Computed values

Formula	System	Theory	Result
pre-abstraction complex for Zn(CH3)2 + H → Zn(CH2)(CH3) + H2 (gas phase)	multiplicity = 2	ωB97X-D3(BJ)	C-H internuclear distance for the bond broken in going from reactants to products 1.09 Å; C–H Mayer BO (bond cleaved in the reaction) 0.97; hydrogen–hydrogen distance for the bond formed by the reaction 3.09 Å; bond order (Mayer) of the H-H bond created by the reaction 0.00
transition state of the gas-phase abstraction Ru(EtCp)(dmpd) + H → Ru(cyclo[C(CHCH3)CHCHCHCH])(dmpd) + H2	doublet path; dmpd: 2,4-dimethylpentadienyl	ωB97X-D3(BJ)	interatomic distance R(C-H) of the cleaving bond 1.28 Å; Mayer bond order for the C-H bond being cleaved 0.55; r_H–H (bond being formed) 1.00 Å; Mayer bond order (MBO) of the H–H bond being formed 0.41
the transition state of the gas-phase reaction Si(CH3)3(N(CH3)2) + Si(O)(OSiH3)3 → Si(CH2)(CH3)2(N(CH3)2) + Si(OH)(OSiH3)3	doublet path; second reactant: a molecular model of a non-bridging oxygen, which is an Si-O radical; surface modeled: silica	ωB97X-D3(BJ)	interatomic distance R(C-H) of the cleaving bond 1.17 Å; Mayer bond order for the C-H bond being cleaved 0.71; O-H distance (forming bond) 1.44 Å; MBO(O···H) for the bond being formed 0.22
gaseous CHFCl⁺	singlet, cation of: chlorofluoromethyl radical	ωB97X-D3(BJ)	distance between the carbon and hydrogen atoms 1.095 Å; distance between the carbon and fluorine atoms 1.252 Å; distance between the carbon and chlorine atoms 1.603 Å; angle Cl-C-F 121 °; angle Cl-C-H 123 °; angle F-C-H 117 °
the gas-phase oxidative addition RhCl(CO)2 + CH4 → RhH(CH3)Cl(CO)2	-	ωB97X-D3(BJ)	internuclear distance R(C-H) of the ruptured bond in the reaction product 2.46 Å; MBO of the broken C–H bond in the product 0.04; d(Rh–C) of the new bond in the product 2.05 Å; MBO of the newly formed Rh–C bond in the product 0.90; d(Rh–H) of the new bond in the product 1.50 Å; MBO of the newly formed Rh–H bond in the product 0.93
gaseous CHFBr⁺	singlet, cation of: bromofluoromethyl radical	ωB97X-D3(BJ)	distance between the carbon and hydrogen atoms 1.094 Å; distance between the carbon and fluorine atoms 1.255 Å; distance between the carbon and bromine atoms 1.759 Å; angle Br-C-F 121 °; angle Br-C-H 123 °; angle F-C-H 116 °
gas-phase abstraction Ru(CH2CHCHCH2)(PhEt) + H → Ru(cyclo[C(CHCH3)CHCHCHCHCH])(CH2CHCHCH2) + H2	PhEt: ethylbenzene	ωB97X-D3(BJ)	distance between the C and H atoms of the reacting bond in the first reactant 1.10 Å; Mayer's bond order for the reacting carbon-hydrogen bond in the first-listed reactant 0.94; Ru Hirshfeld charge (first reactant) 0.32 e; Hirshfeld partial charge on C at the reaction center of the first reactant -0.07 e
gaseous CHBrI2	name: bromodiiodomethane	ωB97X-D3(BJ)	distance between the carbon and hydrogen atoms 1.082 Å; distance between the carbon and bromine atoms 1.915 Å; distance between the central C atom and a coordinating I atom 2.110 Å; angle Br-C-H 107 °; angle Br-C-I 112 °; angle H-C-I 107 °